First-principles data

## GaAl4As4Sb (I-4m2, #119), (100) face, 6.1 Å thick
HSE06 results
calculated energy gap: 0.49 eV

## BeZn4Te5 (I-4, #82)
HSE06 results
calculated energy gap: 2.58 eV

## CaV3O8 (C2/m, #12)
HSE06 results
remark: doubtful
calculated energy gap: 1.85 eV

## Hf7Zr3 (Immm, #71), (100) face, 9.6 Å thick
HSE06 results
calculated energy gap: 0.00 eV

## In2Ga3As4Sb (Imm2, #44)
B1WC results
calculated energy gap: 0.56 eV

## NbS2H (R3m, #160), 2D slab, layer number N = 1
rev-vdW-DF2 results
calculated energy gap: 2.41 eV

## Nb2IrSi2 (P4/mbm, #127), (100) face, 12.2 Å thick
rMGGAC results
calculated energy gap: 0.00 eV

## CsRbLi2Mo2O8 (P3, #143)
DD-r²SCANH results
calculated energy gap: 8.59 eV

## FeAs4 (C2/m), (010) surface, 11.2 Å film
HSE12s results
calculated energy gap: 0.27 eV

## Zr2Ta3Si4 (P2_1/c, #14), (010) face, 10.2 Å thick
HSE06 results
calculated energy gap: 0.00 eV

## SrRhCoSi2 (I-4m2), (100) surface, 8.0 Å film
HSE06 results
calculated energy gap: 0.00 eV

## BaCaSnAsP (Cmc2_1, #36)
PBEsol results
calculated energy gap: 0.40 eV

## TaWO4, (100) film, about 8 Å thick ({001} on the underlying tetragonal axes), with Mo for the outermost Ta
HSE06 results
calculated energy gap: 0.00 eV

## CoNi2Cu (P4/mmm), (110) surface, 5.2 Å film
r2SCAN results
calculated energy gap: 0.00 eV

## Sc6PtSe2 (P-62m, #189), (10-10) face, 12.9 Å thick
HSE06 results
calculated energy gap: 0.00 eV

## BaAgInP2 (C2/m, #12), (110) face, 8.1 Å thick
HSE06 results
calculated energy gap: 1.44 eV

## RuNiCuAl2 (I4mm), (110) surface, 6.3 Å film
HSE06 results
calculated energy gap: 0.00 eV

## Ti3Ni3GeSi2, (10-10) thin film, slab thickness of about 10 Å, surface indexed in the ordered cell
vdW-DF3-opt1 results
calculated energy gap: 0.00 eV

## GeSi3 (Pmmn, #59)
HISS results
calculated energy gap: 1.37 eV

## LiFePb2O6, (010) film, about 8 Å thick (on the ordered crystal's own axes)
HSE06 results
remark: not the ground state; doubtful
calculated energy gap: 0.36 eV

## Y3MnAl3SiGe (P-6, #174)
r2SCAN results
calculated energy gap: 0.00 eV

## Mg3ScNi4 (P4/mmm, #123)
HSE06 results
calculated energy gap: 0.00 eV

## Ra2ZrO4 (I4/mmm, #139), (100) face, 10.5 Å thick
r2SCAN results
calculated energy gap: 2.58 eV

## Ir4CuGa3 (I4/mmm, #139), (100) face, 4.2 Å thick
r2SCAN results
calculated energy gap: 0.00 eV

## Co2Ag2Cu (R3m), (11-20) surface, 6.6 Å film
PBEsol results
calculated energy gap: 0.00 eV

## MgPb2Se3 (P-3m1, #164)
r2SCAN results
calculated energy gap: 0.50 eV

## FeCo2Pt (P4mm)
HSEsol results
calculated energy gap: 0.00 eV

## Hf4RhCu (P4/mmm), (101) surface, 12.2 Å film
PBEsol results
calculated energy gap: 0.00 eV

## A15 Nb3Ge (Pm-3n)
HSE06 results
calculated energy gap: 0.00 eV
experiment: band gap 0 eV (A15, a metal, no gap)

## TlZnCl3 (C2/m, #12), (001) face, 9.7 Å thick
PBEsol results
calculated energy gap: 4.05 eV

## PdNiCu (I4mm, #107), (110) face, 5.6 Å thick
HSE06 results
calculated energy gap: 0.00 eV

## TiNbRu3Al (Amm2, #38), (010) face, 8.6 Å thick
vdW-DF-cx results
calculated energy gap: 0.00 eV